Simulation summary

At the r2SCAN-D4//ωB97X-D3(BJ) level, the product-side complex on the gas-phase ligand-exchange pathway from InF3 + Al(CH3)3 to In(CH3)F2 + Al(CH3)2F (2S+1 = 1) (remark: not checked against measurements) shows a ΔH(298 K) relative to separated reactants of -366.0 kJ/mol.
According to B3LYP-D4/C-PCM, the second transition state in the aqueous cleavage of the Si-O bond of Si(CH3)(OH)2-OSiH3 (a cluster model of a low-k organosilicate) by H2PO4⁻ (3 further explicit waters, etchant at 1 mol/L, associative path; at this point: Si-O breaks and H transfer) has a length of the Si–O bond to the leaving group of 1.988 Å and a magnitude of the imaginary frequency ν‡ of 704 1/cm.
At the RPBE//rev-vdW-DF2 level, the reaction SiH2I2* → SiHI2* + H* on Si-terminated ZrSi2(021) (axes c < a < b) (remark: no saddle, as the path falls straight to the products; further bonds break past the saddle; the reactant is unbound in this method, so this means little) shows a barrier along the proposed path, relative to the adsorbed reactant of 0.03 eV.
According to ωB97M-V without VV10//ωB97X-D3(BJ), gaseous PO(OH) (name: hydroxooxophosphorus) has a net dipole moment of 1.71 D.
According to optB88-vdW//rev-vdW-DF2, Si-terminated HfSi(210) (lattice parameters b < c < a) covered with atomic nitrogen (simulation cell of 1.07 nm² in the surface plane) (remark: not checked against measurements) has an average formation energy per adsorbate at a coverage of 0.9 nm⁻², relative to gas-phase N2 of -1.37 eV, an average formation energy per adsorbate at a coverage of 3.7 nm⁻², relative to gas-phase N2 of -1.34 eV, an average formation energy per adsorbate at a coverage of 5.6 nm⁻², relative to gas-phase N2 of -1.30 eV and an average formation energy per adsorbate at a coverage of 7.5 nm⁻², relative to gas-phase N2 of -1.29 eV.
According to HSE06-D3(BJ)//r2SCAN+rVV10, (cyclopentadienyl)tris(dimethylamido)hafnium adsorbed on a full inhibitor layer of butanoic acid (bound by nPrCOOH + OH* → C4H7O2* + H2O; 3.4 per nm²) on amorphous SiO2 with 4.1 OH/nm² (lateral cell area: 1.45 nm²) (remark: not checked against measurements; one patch of a glass that a learned potential made; the slab has a lower form) has a molecular adsorption energy (negative if bound) of -0.90 eV.
According to r2SCAN+rVV10, tin-alloyed rutile TiO2 containing 1 Sn in place of Ti per 8 formula units (monoclinic Cm structure, (110) film constrained to the SnO2 lattice, directions refer to the ideal rutile cell, taking a ≤ b) (remark: not checked against measurements) has a length of lattice vector a of 4.606 Å, a unit cell parameter b of 4.606 Å, a lattice parameter c of 3.201 Å, a cell volume per formula unit of 33.88 Å^3 and a largest cell-angle deviation Δθ_max from 90° of 3.7 degrees.
At the DFT (r2SCAN) level, an O atom (bonded to 2 In and 1 Ga; 1.73 Å from the defect) at interstitial H (charge +1; as a hydroxyl; nearest metals Ga at 2.3 Å, Ga at 2.4 Å, Ga at 2.5 Å, In at 3.1 Å and In at 3.2 Å) in amorphous In-Ga-O with In:Ga = 1:5 (remark: such values missed their lab check; a learned potential made the glass) shows a nuclear quadrupole coupling constant C_Q of ¹⁷O of -4.37 MHz and a quadrupole asymmetry parameter η of 0.62.
According to ωB97M-V/SMD//B3LYP-D4, the aqueous oxidation of the Si-Si bond of SiH(GeH3)2-SiH3 (a cluster model of SiGe) by HO2⁻ (with 3 extra water molecules treated explicitly, 1 mol L⁻¹ etchant, oxidation via a multistep mechanism) (remark: this method missed its lab check) has a Gibbs free energy of the reactant complex relative to the separated reactants at 25 °C of 26.7 kJ/mol, a ΔG_TS1 relative to the sum of the isolated reactants (Si–O bond making, T = 25 °C) of 36.2 kJ/mol, a ΔG(INT) vs. separated reactants (bond intact, 25 °C) of 17.8 kJ/mol, a relative Gibbs energy of TS2 at 25 °C (forming Si–O, breaking Si–Si and O–O, separated reactants = 0) of 55.6 kJ/mol and a free energy of the product complex with respect to the isolated reactants at 25 °C of -482.9 kJ/mol.
According to r2SCAN + transition-state theory with r2SCAN vibrations, the Al vacancy on Al/Lu-terminated C15 Al2Lu(110) (bulk-terminated, minimum-surface-energy termination) (remark: this method missed its lab check on pure metals' adatoms; its lowest form is Al vacancy plus Al on Lu's site plus Lu on Al's site; uses lower magnetic states in which it wasn't relaxed; a lower electronic state may exist; this ideal face wouldn't be stable in equilibrium) has a log10 of the single-defect diffusivity in the [-110] direction in cm² s⁻¹ at 300 °C of -11.5, a decimal logarithm of the thickness-weighted surface mass diffusivity δD in cm³/s at 100 °C, [-110] direction, in the stoichiometric crystal of -33.2, a decimal logarithm of the thickness-weighted surface mass diffusivity δD in cm³/s at 300 °C, [-110] direction, in the stoichiometric crystal of -24.8 and a decimal logarithm of the thickness-weighted surface mass diffusivity δD in cm³/s at 400 °C, [-110] direction, in the stoichiometric crystal of -22.5.
According to HSE06 on r2SCAN geometries, an In atom (bonded to 5 O; 3.23 Å from the defect) at an O vacancy (charge +2; the missing O was bonded to 1 In, 1 Ga and 1 Zn; nearest metals Ga at 2.1 Å, In at 2.4 Å, Zn at 2.4 Å, Zn at 2.8 Å and In at 3.2 Å) in underdense amorphous InGaZnO4 of density 5.24 g/cm³ (remark: such values missed their lab check, which had only other elements; a learned potential made the glass) has a ¹¹⁵In quadrupole coupling C_Q (eQV_zz/h) of -216 MHz.
According to ωB97X-D3(BJ), gaseous SiH2Et⁺ (singlet, cation of: ethyldihydridosilicon) has a Si–H interatomic distance (central atom to ligand) of 1.466 Å, a Si–C interatomic distance (central atom to ligand) of 1.798 Å, a C–Si–H interatomic angle of 120 degrees and a H-Si-H bond angle of 119 degrees.